Calculated properties

amorphous SiBCN containing 8 atomic percent hydrogen (modeled as Si28B24N54C8H10), reaction Si-N + NH3 → Si-NH2 + H-N of one molecule with one Si-N bond, at one 1.71 Å bond picked for a low transition state, with the attacked Si bonded to 2 N and 1 C, and the leaving N to 3 Si at angles of 112° and 114° to the bond, in the product; r²SCAN+rVV10 (remark: the glass is a bond-switching model; the attacked bond doesn't fully break); Si–N distance (attacked atom to leaving atom): 1.91 Å; Si–N distance (attacked atom to the molecule's N): 1.73 Å; distance between the N of the molecule and the transferred H: 2.24 Å; leaving N–transferred H separation: 1.04 Å
hydrogenated amorphous silicon carbonitride (SiCN:H) with 39% H (modelled as Si36N22C28H54), reaction Si-N + CH3OH → Si-OCH3 + H-N of one molecule with one Si-N bond, at one 1.75 Å bond picked for a low transition state, with the attacked Si bonded to 1 H and 3 N, and the leaving N to 3 Si at angles of 113° and 122° to the bond, in the product; r²SCAN+rVV10 (remark: the glass is a bond-switching model); Si–N distance (attacked atom to leaving atom): 3.30 Å; Si–O distance (attacked atom to the molecule's O): 1.64 Å; distance between the O of the molecule and the transferred H: 1.93 Å; leaving N–transferred H separation: 1.02 Å
hydrogenated amorphous silicon nitride (SiN:H) with 20% H (modelled as Si44N62H26), reaction Si-N + H2 → Si-H + H-N of one molecule with one Si-N bond, at one 1.78 Å bond picked for a low product, with the attacked Si bonded to 4 N, and the leaving N to 3 Si at angles of 124° and 124° to the bond, in the product; r²SCAN+rVV10 (remark: the glass is a bond-switching model); Si–N distance (attacked atom to leaving atom): 2.52 Å; distance between the attacked Si and the attacking H of the molecule: 1.46 Å; distance between the attacking H of the molecule and the transferred H: 3.16 Å; leaving N–transferred H separation: 1.03 Å
Si-rich a-SiN:H with 13 at.% H (Si52N56H16 model), reaction Si-N + H2O → Si-OH + H-N of one molecule with one Si-N bond, at one 1.73 Å bond picked as typical, with the attacked Si bonded to 1 H, 2 N and 1 Si, and the leaving N to 3 Si at angles of 108° and 127° to the bond, in the product; r²SCAN+rVV10 (remark: the glass is a bond-switching model; the attacked bond doesn't fully break); Si–N distance (attacked atom to leaving atom): 2.10 Å; Si–O distance (attacked atom to the molecule's O): 1.67 Å; distance between the O of the molecule and the transferred H: 3.31 Å; leaving N–transferred H separation: 1.03 Å
amorphous SiOCN containing 11 atomic percent hydrogen (modeled as Si40O40N18C10H14), reaction Si-N + H2O → Si-OH + H-N of one molecule with one Si-N bond, at one 1.73 Å bond picked as typical, with the attacked Si bonded to 2 O, 1 N and 1 C, and the leaving N to 3 Si at angles of 116° and 118° to the bond, in the product; r²SCAN+rVV10 (remark: the glass is a bond-switching model; the attacked bond doesn't fully break); Si–N distance (attacked atom to leaving atom): 2.00 Å; Si–O distance (attacked atom to the molecule's O): 1.72 Å; distance between the O of the molecule and the transferred H: 3.44 Å; leaving N–transferred H separation: 1.03 Å
glassy Si3N4, reaction Si-N + HF → Si-F + H-N of one molecule with one Si-N bond, at one 1.66 Å bond picked for a low product, with the attacked Si bonded to 4 N, and the leaving N to 2 Si at an angle of 113° to the bond, in the product; r²SCAN+rVV10 (remark: a learned potential made the glass; the molecule splits at another bond first; the attacked bond doesn't fully break); Si–N distance (attacked atom to leaving atom): 1.87 Å; Si–F distance (attacked atom to the molecule's F): 1.70 Å; distance between the F of the molecule and the transferred H: 3.93 Å; leaving N–transferred H separation: 1.01 Å
glassy Si2N2O, reaction Si-N + NH3 → Si-NH2 + H-N of one molecule with one Si-N bond, at one 1.69 Å bond picked as typical, with the attacked Si bonded to 1 O and 3 N, and the leaving N to 3 Si at angles of 90° and 156° to the bond, in the product; r²SCAN+rVV10 (remark: a learned potential made the glass; other bonds change too; the attacked bond doesn't fully break); Si–N distance (attacked atom to leaving atom): 1.86 Å; Si–N distance (attacked atom to the molecule's N): 1.88 Å; distance between the N of the molecule and the transferred H: 3.45 Å; leaving N–transferred H separation: 1.02 Å